Computed values

Crystal; Symmetry; Case; Method; Remark; Result
Ni–Lu pair (neutral atoms, isolated); -; lowest state found, positive when the dipole vector (− to +) points toward Lu; scalar-relativistic r²SCAN; -; "dipole moment (0.7 Å apart) 5.24 D; dipole moment (0.8 Å apart) 4.23 D; dipole moment (0.9 Å apart) 3.11 D; dipole moment (1 Å apart) 3.12 D; dipole moment (1.1 Å apart) 3.13 D; dipole moment (1.2 Å apart) 3.06 D"
TiO2 anatase; -; (100) film at -2% biaxial strain, space group Imma, the ideal anatase cell's axes; r²SCAN+rVV10; not checked against measurements; "lattice constant a 3.836 Å; lattice constant b 3.699 Å; lattice constant c 9.337 Å; volume per formula unit 33.13 Å³"
N_O in amorphous In-Ga-Zn-O (In:Ga:Zn = 5:1:6); -; at an O site originally bonded to Zn at 1.97 Å, In at 2.05 Å, In at 2.12 Å, Zn at 2.33 Å, Fermi level at the conduction band minimum, against ½N2 and ½O2; DD-PBE0; "a learned potential made the glass; not checked against measurements, and a related check on crystals missed; one site in one model"; "formation energy (charge +1) 5.54 eV; formation energy (charge -1) 3.59 eV"
WBr5 on W(110); -; -; detailed balance with unit sticking on r²SCAN+rVV10//rev-vdW-DF2; "the same calculation in rev-vdW-DF2 missed its lab check on binding energies; some starts fell apart, so it may be short-lived"; "log10 of the desorption rate constant in s⁻¹ (200 °C) -52.9; log10 of the desorption rate constant in s⁻¹ (300 °C) -40.5; log10 of the desorption rate constant in s⁻¹ (400 °C) -31.9"
aqueous cleavage of the Si-N bond of Si(OH)3-NHSiH3 (a cluster model of silicon nitride) by water (helped by acetic acid); -; 1 M etchant, 3 more waters treated explicitly, associative channel; ωB97M-V/SMD//B3LYP-D4; "this method missed its lab check; in ωB97M-V/SMD it lies below a neighboring minimum, so is no barrier from that side"; Gibbs energy of the second transition state relative to the separated reactants (H transfer, 25 °C) 20.1 kJ/mol
amorphous oxide with a metal composition of In:Ga:Zn = 4:2:3; -; "In atom (bonded to 5 O and 1 H; to 5 O without the defect; 2.25 Å from the defect) at an O vacancy holding two H (charge +2; as one H on metal and a hydroxyl; the missing O was bonded to 3 In; nearest metals In at 2.1 Å, In at 2.5 Å, Zn at 2.8 Å, In at 2.9 Å and Zn at 3.4 Å)"; r2SCAN; "such values missed their lab check, which had only other elements; a learned potential made the glass"; "quadrupole coupling C_Q of ¹¹⁵In -336 MHz; field-gradient asymmetry η 0.33"
MgCl2 (10-14) surface; -; reaction Mg(C2H5)* + Cl* + C2H6(g) → Mg(C2H5)2* + HCl(g) at a top Mg atom (originally bonded to 5 Cl), 1.56 nm² supercell; ωB97M-V//r²SCAN+rVV10; not checked against measurements; reaction energy of the ligand's uptake 2.92 eV
substrate-free 1L 2H-MoTe2 containing an intralayer Ti interstitial; -; -; r²SCAN+rVV10 + spin-orbit coupling; "its spin or shape changed in this method; such values missed their lab check"; "transition level above valence band (+1/0) -0.20 eV; transition level below conduction band (+1/0) 1.24 eV; transition level relative to the vacuum level (+1/0) -5.14 eV"
Al; Fm-3m, cubic; Pt substituting for Al at the unstable stacking fault for 1/6[11-2] slip on (111); r2SCAN; -; "distance from Pt to its nearest atom (on the site nearest the fault plane) 2.657 Å; distance from Pt to its nearest atom (far from the fault) 2.782 Å; relaxation volume (far from the fault) -4.7 Å³"
wurtzite AlN; P63mc; interstitial C, net spin 0 μB at charge +2 and 1 μB at charge +1, in a metastable form at charge +2; DD-r²SCAN; -; "mass-weighted displacement ΔQ between the charge states (+2/+1) 3.63 amu^½ Å; largest displacement of an atom between the charge states (+2/+1) 0.58 Å"
non-crystalline In-Zn oxide of metal composition In:Zn = 1:1; -; In atom (bonded to 6 O at 2.12 to 2.34 Å) (the lower in coupling of 2 such), melt-quench model no. 4, without defects; HSE06 on r²SCAN geometries; "such values missed their lab check, which had only other elements; a learned potential made the glass"; quadrupole coupling C_Q of ¹¹⁵In 180 MHz
gas-phase reaction Ir(MeCp)(CO)2 → Ir(MeCp)(CO) + CO; -; -; a collision-limit estimate on CCSD(T)//PBE0-D3(BJ); "not checked against measurements; a ground state's spin is unsure"; "log10 of an upper bound on the high-pressure rate constant in s⁻¹ (200 °C) -12.5; log10 of an upper bound on the high-pressure rate constant in s⁻¹ (300 °C) -7.1; log10 of an upper bound on the high-pressure rate constant in s⁻¹ (400 °C) -3.3"
clean GaN(11-20); -; "reaction GaCl3(g) → GaCl2* + Cl* (dissociative adsorption; GaCl2 goes to the Ga atom and Cl to the N atom) at two bonded surface atoms (bare Ga and bare N), 1.14 nm² cell"; transition-state theory on RPBE//r²SCAN+rVV10; "r2SCAN+rVV10 missed its lab check on barriers; a lower path may exist; its electronic state is in doubt"; "log10 of the rate of crossing the barrier in s⁻¹ (from the gas at 1 Torr, per free site, 900 °C) -5.9; log10 of the rate of crossing the barrier in s⁻¹ (from the gas at 1 Torr, per free site, 1100 °C) -4.8; log10 of the rate constant of crossing the barrier in s⁻¹ (from the adsorbed state, 700 °C) -2.9; log10 of the rate constant of crossing the barrier in s⁻¹ (from the adsorbed state, 900 °C) -0.1; log10 of the rate constant of crossing the barrier in s⁻¹ (from the adsorbed state, 1100 °C) 1.9"
the gas-phase dissociative ionization e⁻ + ScOF → ScF⁺ + O + 2 e⁻; -; -; ωB97M-V//ωB97X-D3(BJ); "not checked against measurements; unsure, as CCSD(T) disagrees"; thermochemical threshold energy at 0 K 13.03 eV
OH-terminated m-ZrO2(-111) (4.5 bridging OH nm⁻²); -; "surface Zr atom (bonded to 6 O, and to Cl of the adsorbate; 1.7 Å below the adsorbate-free surface's top heavy atom) beside reacted HCl (split into Cl (on Zr) and H (on O)), surface coverage 0.75 nm⁻²"; r²SCAN ΔSCF on r²SCAN+rVV10 geometries; "its lab check passed, but had no case like this; other products may be lower; less sure for a transition metal in a compound"; "core-level Zr 3d5/2 binding-energy shift (relative to the substrate's own line) 0.12 eV; initial-state part of the Zr 3d5/2 shift (relative to the substrate's own line) 0.09 eV; final-state (screening) part of the Zr 3d5/2 shift (relative to the substrate's own line) 0.03 eV"
bare Cu(111); -; "reaction [C2H5S]* + HfCp(NMe2)3 → NMe2* + [C2H5S]Hf(C5H5)(NMe2)2 (HfCp(NMe2)3 = (cyclopentadienyl)tris(dimethylamido)hafnium) at a full inhibitor layer of ethanethiol (bound by EtSH → C2H5S* + ½ H2; 6.1 per nm²), less one molecule per cell,, 1.48 nm² cell, gas at 10 Pa"; transition-state theory on r²SCAN+rVV10; "not checked against measurements; from a constrained structure, not a true saddle; the separated products may be too high; with estimated vibrations"; "log10 of the net rate per site in s⁻¹, ignoring competing reactions (150 °C) -24.2; log10 of the net rate per site in s⁻¹, ignoring competing reactions (250 °C) -20.0; log10 of the net rate per site in s⁻¹, ignoring competing reactions (350 °C) -17.2"
a parallel bilayer of WSe2 in AbA BcB stacking; -; sites lettered from the bottom, anions in capitals; r²SCAN+rVV10; not checked against measurements; "mean electrostatic potential at the upper layer's atoms minus the lower's -46.4 mV; electron transfer from the lower layer to the upper 1.40 ×10¹² cm⁻²"
zinc-blende GaAs; -; Vac_Ga, charge -2, spin 1/2, about C3v symmetry, nucleus: As with 3 Ga at 2.45 to 2.46 Å, with the most spin; HSE06; sensitive to the k-mesh; "net spin on the atom (in its Voronoi cell) 0.526 electrons; net s spin on the atom (in its PAW sphere) 0.021 electrons; net p spin on the atom (in its PAW sphere) 0.262 electrons; net d spin on the atom (in its PAW sphere) -0.001 electrons"
Y-doped wurtzite GaN with Y on 33.3% of cation sites; -; (0001) film, biaxial strain ε = 0%, one Ga32Y16N48 quasirandom cell, lowest-lying unconstrained +P to −P path found, 48 f.u.; PBEsol; not checked against measurements; switching barrier 48.3 meV per formula unit
Rh; Fm-3m, cubic; isolated 0.95 nm thick (100) slab, number of atomic layers N = 5; r2SCAN; this method missed its lab check on elements' work functions; work function 5.12 eV
gaseous SiH(NiPr2)⁺; -; doublet, cation of: (diisopropylamido)hydridosilicon; ωB97X-D3(BJ); -; "Si-H distance (center to ligand) 1.493 Å; Si-N distance 1.641 Å; H-Si-N angle 118 degrees"
gas-phase ion-pair formation e⁻ + EtCpH → EtCp⁺ + H⁻ + e⁻; -; parent molecule: 1-ethylcyclopentadiene; CCSD(T)//ωB97X-D3(BJ); "not checked against measurements; a ground state's spin is unsure"; thermochemical threshold energy at 0 K 10.75 eV
bilayer of α-In2Se3-type Ga2S3 (fourfold side up) on α-In2Se3-type Ga2S3 (fourfold side down) sliding from AbBcA BaCcB to AbBcA CbAaC stacking; -; stacking listed bottom to top, anions in uppercase; rev-vdW-DF2; not checked against measurements; "lattice constant (fixed at the lone layer's) 3.616 Å; change in the electrostatic potential step (vacuum above minus below) -70.1 mV; switchable 2D polarization (half the magnitude of the change in the vertical dipole per area) 0.310 pC/m; 2D elastic constant C11 of one layer 101.8 N/m; 2D elastic constant C12 of one layer 41.5 N/m"
lanthanum- and gallium-doped Pca2_1 Hf0.5Zr0.5O2 with the two dopants on 3.12% and 3.12% of the cation sites respectively and 1.56% of the O sites vacant for charge compensation; -; zero external stress, one Hf15Zr15LaGaO63 SQS supercell, one domain, index 1 for the long axis and 3 for the polar axis, pointing along P relative to fluorite; r²SCAN+rVV10; not checked against measurements; "elastic constant C44 90 GPa; elastic constant C55 87 GPa; elastic constant C66 119 GPa"